Computed values

compound & symmetry & case & functional & remark & cleavage energy [J/m2] \\
\hline
ScBr₂I & C2/m & nanosheet, thickness of 2 layers & rVV10 & - & 0.3 \\
ordered In₀.₇₅Ga₀.₂₅Se₀.₅S₀.₅ & Pm & nanosheet, 1-layer & SevenNet-0+D3(BJ) (machine-learned potential) & - & 0.3 \\
epsilon-InSe & P6̄m2 & nanosheet, thickness of 2 layers & r2SCAN+D3(BJ) & - & 0.3 \\
Ga2Te5 & Cmc21 & sheet, 2 layers & HSE06+D3 & - & 0.2 \\
ZrTiSe4 & C2/m & sheet, 1 layer & rev-vdW-DF2 & - & 0.4 \\
Ta2WS5Se & Cm & sheet, 1 layer & rVV10 & - & 0.5 \\
YGaI & P3̄m1 & nanosheet, thickness of 2 layers & rVV10 & - & 0.3 \\
Li₂RuBr₆ & P3̄1m & nanosheet, 1-layer & r2SCAN+D3(BJ) & doubtful: the run may have ended in a false, metastable or unconverged electronic or spin state & 0.2 \\
Mo2SSeTe2 & Cm & sheet, 1 layer & PET-MAD-S 1.6+D3(BJ) (machine-learned potential) & - & 0.4 \\
ScInS₃ & Cmc2₁ & nanosheet, 1-layer & rVV10 & - & 0.4 \\
NaAlP₂Se₆ & C2 & nanosheet, 1-layer & HSE06+D3 & - & 0.2 \\
In₂Te₅ & C2/m & nanosheet, thickness of 3 layers & r2SCAN+D3(BJ) & - & 0.3 \\
PdNb2Te6 & C2/m & sheet, 2 layers & r2SCAN+D3(BJ) & - & 0.5 \\
InNbO₃ & R3̄ & nanosheet, 1-layer & rVV10 & - & 0.3 \\
WMoO6 & Pm & sheet, 1 layer & r2SCAN+rVV10 & - & 0.4 \\
SnTe & Pnma & nanosheet, thickness of 3 layers & r2SCAN+rVV10 & - & 0.5 \\
CdCl2-type NiO₂ & - & nanosheet, 1-layer & LDA & - & 0.3 \\
HfPt₂S₃Se₃ & Cm & nanosheet, 1-layer & HSE06+D3 & - & 0.3 \\
WSTe & Pm & nanosheet, thickness of 2 layers & PET-OMat-S+D3(BJ) (machine-learned potential) & - & 0.6 \\
CdCl2-type CoCl₂ & R3̄m & nanosheet, thickness of 3 layers & rev-vdW-DF2 & - & 0.2 \\
ordered In₀.₂₅Ga₀.₇₅Se₀.₇₅S₀.₂₅ & Pm & nanosheet, 1-layer & PET-OMat-S+D3(BJ) (machine-learned potential) & - & 0.3 \\
CrPO5 & P4/n & sheet, 2 layers & r2SCAN+rVV10 & - & 0.4 \\
Bi₃Se₄ & R3̄m & nanosheet, 1-layer & r2SCAN+D3(BJ) & - & 0.3 \\
Sb₂S₃ & P2₁/c & nanosheet, thickness of 4 layers & rVV10 & - & 0.5 \\
NbTe5 & Cmcm & sheet, 1 layer & rVV10 & - & 0.4 \\
ZrSHCl & R3m & nanosheet, thickness of 2 layers & HSE06+D3 & - & 0.4 \\
NpSeO₅ & P2₁/m & nanosheet, 1-layer & MACE-MPA-0+D3(BJ) (machine-learned potential) & - & 0.5 \\
SnHgSe₂ & R3m & nanosheet, thickness of 3 layers & rVV10 & - & 0.4 \\
In₃SeF₇ & P3m1 & nanosheet, thickness of 2 layers & PET-MAD-S 1.6+D3(BJ) (machine-learned potential) & - & 0.1 \\
TiS₃ & Cmcm & nanosheet, thickness of 2 layers & MACE-MPA-0+D3(BJ) (machine-learned potential) & - & 0.5 \\
IrSF & P3m1 & nanosheet, thickness of 4 layers & rVV10 & - & 0.7 \\
ZrTiTe4 & C2/m & sheet, 2 layers & rev-vdW-DF2 & doubtful: two programs disagree under rev-vdW-DF2 & 0.4 \\